Computed values

Formula	Space group	Functional	E_form [eV/atom]
MnFeO3	C2/c	r2SCAN+U	-1.76